Computed values

amorphous Al2O3 surface with an OH density of 7.2 nm⁻², reaction [C5H7O2]* + AlMe2(OiPr) → Me* + [C5H7O2]AlMe(OiPr)* (AlMe2(OiPr) = isopropoxodimethylaluminium) at a full inhibitor layer of acetylacetone (enol) (bound by Hacac + OH* → C5H7O2* + H2O; 3.6 per nm²), less one molecule per cell,, 10 Pa gas pressure, 1.11 nm² cell / transition-state theory on r²SCAN+rVV10 (remark: not checked against measurements; a higher saddle may lie on the way; one patch of a glass that a learned potential made; the slab has a lower form; with estimated vibrations) / log10 of the attempt frequency for reaction from the adsorbed state in s⁻¹ at 250 °C 13.1 / log10 of the forward rate constant from the adsorbed state (s⁻¹) at 250 °C 0.0
the reaction SiCl2I2* → SiCl2I* + I* on Si-terminated NbSi2(10-12) / RPBE//rev-vdW-DF2 (remark: the saddle is mainly another motion than the bond's breaking; the reactant is unbound in this method, so this means little) / energy barrier for the surface reaction from the adsorbed initial state 0.25 eV
Hf0.5Zr0.5O2 in the polar orthorhombic Pca2_1 structure doped with Si at 6.25% of cation sites and containing uncompensated O vacancies at 3.12% of O sites, zero pressure, single Hf15Zr15Si2O62 SQS realization, uniform (no nucleation or domain walls) switching via Pbcm with through-plane O displacement past the cations / HSE06 on r²SCAN+rVV10 geometries (remark: not checked against measurements; the polar phase is strongly distorted) / polarization switching barrier 213.7 meV per formula unit
vitreous Si4O5N2, one He atom, one amorphous cell, at its Si6N1O5 ring bottleneck, nearest atom 2.13 Å from the center in the gas-free matrix, minimum penetrant–matrix distance He–O 2.27 Å / transition-state theory on r²SCAN+rVV10 (remark: not checked against measurements; a learned potential made the glass; uncertain by an order of magnitude or more; a real film may be far more permeable) / log10 of that cell's dilute-gas permeability in mol/(m s Pa) at 25 °C -19.6 / log10 of that cell's dilute-gas permeability in mol/(m s Pa) at 200 °C -17.1 / log10 of that cell's dilute-gas permeability in mol/(m s Pa) at 400 °C -15.8 / log10 of that cell's dilute-gas permeability in mol/(m s Pa) at 900 °C -14.5
amorphous 3:1:1 indium-gallium-zinc oxide, O atom (neighbours Ga at 1.84 Å (which has 3 O), Ga at 2.02 Å (5 O), In at 2.05 Å (5 O); 2.91 Å from the defect) at an O vacancy holding one H (charge -1; as H on metal; the missing O was bonded to 2 In and 1 Ga; nearest metals Ga at 1.9 Å, In at 2.2 Å, In at 2.5 Å, In at 3.5 Å and In at 3.7 Å) / HSE06 ΔSCF on r²SCAN geometries (remark: not checked against measurements; a learned potential made the glass; it may ionize in a larger cell; metals trap two of the electrons, and in HSE06 such forms are almost never as stable as charge +1; without the cell's charged background, about 0.2 eV higher per unit of positive charge) / core-electron binding energy shift ΔCEBE of O 1s from the O mean in the defect-free film -0.31 eV
polar orthorhombic (Pca21) ZrO2 with Si on 3.12% of the cation sites and uncompensated vacancies on 1.56% of the O sites, stress-free, one quasi-random Zr31SiO63 cell, single domain, axis 1 the long one and 3 along the polarization as counted from fluorite / DFT-LDA (remark: not checked against measurements) / piezoelectric charge constant d33 -4.6 pm/V / piezoelectric charge constant d31 -0.3 pm/V / piezoelectric charge constant d32 -2.2 pm/V / piezoelectric charge constant d15 -2.0 pm/V / piezoelectric charge constant d24 10.7 pm/V / effective piezoelectric coefficient d33,f of a clamped film along c -5.48 pm/V
β-Si3N4(0001) surface with 6.0 NH2 and 6.0 NH groups per nm², O atom (in C3H9HfO3; bonded to C and Hf; one of 3 alike) of the adsorbed product of the step N-H* + Hf(OMe)4 → N-Hf(OMe)3* + MeOH, adsorption density 0.67 nm⁻² / r²SCAN ΔSCF on r²SCAN+rVV10 geometries (remark: not checked against measurements; the product may have lower forms) / O 1s BE shift (ref. O bound to C and Hf in Hf(OMe)4 vapor) -2.43 eV / initial-state part of the O 1s shift (relative to O bonded to C and Hf in gaseous Hf(OMe)4) -1.38 eV / final-state (screening) part of the O 1s shift (relative to O bonded to C and Hf in gaseous Hf(OMe)4) -1.05 eV
a-InGaZnO4 (low density, 5.24 g/cc), O atom (bonded to 2 In and 1 Ga; 3.78 Å from the defect) at an O vacancy (charge +2; the missing O was bonded to 1 In, 1 Ga and 1 Zn; nearest metals In at 1.8 Å, Zn at 2.1 Å, Ga at 2.5 Å, Zn at 2.8 Å and Zn at 3.1 Å) / r2SCAN meta-GGA (remark: such values missed their lab check; a learned potential made the glass; includes a lasting rearrangement of the glass) / C_Q(¹⁷O) 5.94 MHz / quadrupolar asymmetry 0.16
Ni2Al3 (P-3m1), H trapped at a vacancy of Ni, H next to 2 Al / r2SCAN meta-GGA / minimum H-Al distance 1.71 angstrom / off-centre distance of hydrogen from the closest ideal nickel site (vacated) 1.01 angstrom
amorphous 4:2:3 indium-gallium-zinc oxide, In atom (bonded to 5 O; 3.47 Å from the defect) at an O vacancy (charge +2; the missing O was bonded to 2 In and 2 Zn; nearest metals In at 2.2 Å, Zn at 2.3 Å, Zn at 2.4 Å, In at 2.5 Å and In at 3.4 Å) / HSE06 on r²SCAN geometries (remark: such values missed their lab check, which had only other elements; a learned potential made the glass) / nuclear quadrupole interaction constant C_Q(¹¹⁵In) -147 MHz
r-TiO2 (rutile phase), (110) film strained 50% of the way to the lattice of MoO2, space group Imma, the ideal rutile cell's axes a ≤ b / DFT (PBEsol) (remark: the same calculation in PBEsol on the r2SCAN+rVV10 structure missed its lab check) / optical dielectric constant along the a axis 6.78 / high-frequency relative permittivity ε_∞ in the b direction 6.78 / cc component of the high-frequency dielectric tensor ε_∞ 8.52
monoclinic HfO2 (#14), vacancy-La pair (VO–LaHf), charge +1, on the O site with 3 Hf at 2.04 to 2.14 Å, atom: O with 4 Hf at 2.10 to 2.42 Å, 2.1 Å from the defect / r2SCAN meta-GGA / ground-state q_Bader(O) -1.38 e / Bader charge difference Δq of O (defective minus pristine crystal) -0.03 e
Sb segregated at the Σ9 (221)[1-10] symmetric tilt grain boundary in fcc Cu, substitutional at the most compressed Cu site, one solute per 0.77 nm² / r2SCAN meta-GGA (remark: this method missed its lab check) / E_seg relative to a substitutional site in bulk Cu (negative if bound) 0.15 eV
2H-MoSe2 (P63/mmc) with Br on 1.56% of the Se sites (5.0×10²⁰ cm⁻³), bulk layered crystal, periodic array of neutral dopants, at the undoped r2SCAN+rVV10 lattice, no spin-orbit coupling / r²SCAN on r²SCAN+rVV10 geometries (remark: not checked against measurements) / energy of the conduction valley at 0.25 of the way from K to H relative to the band edge (undoped host) 0.179 eV / change on doping in the energy of the conduction valley at 0.25 of the way from K to H relative to the band edge 0.083 eV / depth of the valence valley at K below the valence band edge (undoped host) 0.323 eV / change on doping in the depth of the valence valley at K below the valence band edge -0.009 eV
perovskite CdSnO3, stress-free, space group Pnma, pseudocubic axes a ≤ b ≤ c / DFT (PBEsol) / lattice parameter along the a axis 3.914 angstrom / b-axis lattice constant 3.914 angstrom / cell parameter along the c axis 3.957 angstrom / unit-cell volume per formula unit (V/Z) 60.60 Å3
beta-Ga2O3 (#12), oxygen monovacancy (V_O), threefold-coordinated O site with two tetrahedral Ga neighbors, +2 charge state, free-carrier scattering neglected, defect concentration 1×10²⁰ cm⁻³, lattice parameters b < c < a / r²SCAN + T-matrix and Boltzmann transport (remark: this method missed its lab check on dopants that give free carriers; the defect's scattering is probably a little low; a lower structure may have been missed; this charge state may not be the stable one) / a-axis phonon thermal conductivity at room temperature 11.0 W/(m K) / κ_L along b at room temperature 16.3 W/(m K) / κ_lat normal to the ab plane at room temperature 14.0 W/(m K)